DFT results

gaseous CaI2, name: calcium diiodide / ωB97M-V//ωB97X-D3(BJ) (remark: not checked against measurements) / IP_vert: 9.30 eV / AIE (cation rearranges): 8.55 eV / AEA: 1.13 eV
gaseous MoH(CO)2, name: dicarbonylhydridomolybdenum / B2GP-PLYP-D3(BJ)//ωB97X-D3(BJ) (remark: not checked against measurements) / IP_vert: 8.00 eV / VEA: 1.51 eV
gaseous InMe(Me-amd), name: (N,N'-dimethylacetamidinato)(methyl)indium / r2SCAN-D4//ωB97X-D3(BJ) (remark: not checked against measurements) / IP_vert: 6.49 eV / adiabatic IP: 5.51 eV / VEA: 0.61 eV / AEA: 1.16 eV / negative-ion vertical detachment energy: 1.46 eV
gaseous MeC≡CMe, name: 2-butyne / ωB97M-V//ωB97X-D3(BJ) / IP_vert: 9.52 eV / adiabatic IP: 9.22 eV
gaseous HfF3(NH3), name: amminetrifluorohafnium / PBE0-D3(BJ)//ωB97X-D3(BJ) (remark: not checked against measurements) / IP_vert: 7.04 eV / adiabatic IP: 5.84 eV / VEA: 0.52 eV / AEA: 0.61 eV / negative-ion vertical detachment energy: 0.84 eV
gaseous Zn(OH)(dmap), name: (1-dimethylamino-2-propoxo)(hydroxo)zinc / PBE0-D3(BJ)//ωB97X-D3(BJ) (remark: not checked against measurements) / IP_vert: 8.57 eV / AIE (cation rearranges): 7.76 eV
gaseous SnH2(C2H4), name: (ethylene)dihydridotin / B2GP-PLYP-D3(BJ)//ωB97X-D3(BJ) (remark: not checked against measurements) / IP_vert: 8.16 eV / adiabatic IP: 7.71 eV / adiabatic electron affinity (anion is a weakly bound complex of fragments): 0.67 eV / vertical photodetachment energy of the anion (loosely associated fragments): 1.21 eV
gaseous AsCl2(NEt2), name: dichloro(diethylamino)arsine / r2SCAN-D4//ωB97X-D3(BJ) (remark: not checked against measurements) / IP_vert: 8.58 eV / AEA: 1.43 eV / negative-ion vertical detachment energy: 2.89 eV
gaseous SiH3(NHtBu), name: (tert-butylamino)silane / B2GP-PLYP-D3(BJ)//ωB97X-D3(BJ) (remark: not checked against measurements) / IP_vert: 8.79 eV / adiabatic IP: 8.31 eV
gaseous TeH(SiMe3), name: hydrido(trimethylsilyl)tellurium / B2GP-PLYP-D3(BJ)//ωB97X-D3(BJ) (remark: not checked against measurements) / IP_vert: 8.13 eV / adiabatic IP: 7.89 eV
gaseous GaCl3(NMe3), name: trichloro(trimethylamine)gallium / r2SCAN-D4//ωB97X-D3(BJ) (remark: not checked against measurements) / IP_vert: 9.99 eV / adiabatic IE to a weakly bound cationic complex of fragments: 8.82 eV / AEA: 0.58 eV / negative-ion vertical detachment energy: 2.15 eV
gaseous AlH3(PH3), name: trihydrido(phosphine)aluminium / PBE0-D3(BJ)//ωB97X-D3(BJ) (remark: not checked against measurements) / IP_vert: 10.03 eV / adiabatic IP: 8.88 eV / adiabatic electron affinity (anion is a weakly bound complex of fragments): 0.21 eV / vertical photodetachment energy of the anion (loosely associated fragments): 2.77 eV
gaseous Al(CF3)Cl, name: chloro(trifluoromethyl)aluminium / ωB97M-V//ωB97X-D3(BJ) (remark: not checked against measurements) / IP_vert: 8.79 eV / AIE (cation rearranges): 6.35 eV / VEA: 1.96 eV / AEA: 2.50 eV / negative-ion vertical detachment energy: 2.91 eV
gaseous GeCl3(OtBu), name: (tert-butoxy)trichlorogermane / ωB97M-V//ωB97X-D3(BJ) (remark: not checked against measurements) / IP_vert: 10.53 eV / VEA: 0.04 eV / AEA: 1.58 eV / negative-ion vertical detachment energy: 3.33 eV
gaseous Zr(SiCl3)Cl3, name: trichloro(trichlorosilyl)zirconium / ωB97M-V//ωB97X-D3(BJ) (remark: not checked against measurements) / IP_vert: 9.79 eV / AIE (cation rearranges): 8.81 eV / VEA: 1.94 eV / AEA: 2.48 eV / negative-ion vertical detachment energy: 2.88 eV
gaseous GaCl2(OMe), name: dichloro(methoxo)gallium / CCSD(T)//ωB97X-D3(BJ) (remark: not checked against measurements) / IP_vert: 10.98 eV / adiabatic IP: 10.23 eV / VEA: 0.16 eV / AEA: 1.47 eV / negative-ion vertical detachment energy: 3.09 eV
gaseous Au(CNMe), name: (methyl isocyanide)gold / B2GP-PLYP-D3(BJ)//ωB97X-D3(BJ) (remark: not checked against measurements) / IP_vert: 6.42 eV / adiabatic IP: 6.32 eV / adiabatic electron affinity (anion is a weakly bound complex of fragments): 1.72 eV / vertical photodetachment energy of the anion (loosely associated fragments): 2.67 eV
gaseous Rh(Me-amd)(cod), name: (1,5-cyclooctadiene)(N,N'-dimethylacetamidinato)rhodium / r2SCAN-D4//ωB97X-D3(BJ) (remark: not checked against measurements) / IP_vert: 6.64 eV / adiabatic IP: 6.29 eV
gaseous TaCl2, name: tantalum dichloride / ωB97M-V//ωB97X-D3(BJ) (remark: not checked against measurements; a ground state's spin is unsure) / IP_vert: 8.09 eV / adiabatic IP: 7.72 eV / VEA: 1.68 eV / AEA: 1.70 eV / negative-ion vertical detachment energy: 1.74 eV
gaseous AuCl(C2H4), name: chloro(ethylene)gold / PBE0-D3(BJ)//ωB97X-D3(BJ) (remark: not checked against measurements) / IP_vert: 9.61 eV / adiabatic IP: 9.59 eV / VEA: 0.12 eV / AEA: 0.87 eV / negative-ion vertical detachment energy: 2.25 eV
gaseous SbFBr2, name: dibromofluoroantimony / PBE0-D3(BJ)//ωB97X-D3(BJ) (remark: not checked against measurements) / IP_vert: 10.23 eV / adiabatic IP: 9.97 eV / VEA: 0.59 eV / AEA: 1.91 eV / negative-ion vertical detachment energy: 3.52 eV
gaseous SiF3(OiPr), name: trifluoro(isopropoxy)silane / B2GP-PLYP-D3(BJ)//ωB97X-D3(BJ) (remark: not checked against measurements) / IP_vert: 11.60 eV / adiabatic IP: 10.44 eV
gaseous SnO2, name: tin dioxide / PBE0-D3(BJ)//ωB97X-D3(BJ) (remark: not checked against measurements) / IP_vert: 10.78 eV / adiabatic IP: 10.68 eV / VEA: 1.30 eV / AEA: 2.34 eV / negative-ion vertical detachment energy: 3.07 eV
gaseous Si(CF3)3, name: tris(trifluoromethyl)silicon / PBE0-D3(BJ)//ωB97X-D3(BJ) (remark: not checked against measurements) / IP_vert: 10.34 eV / AIE (cation rearranges): 6.70 eV / VEA: 2.64 eV / negative-ion vertical detachment energy: 4.13 eV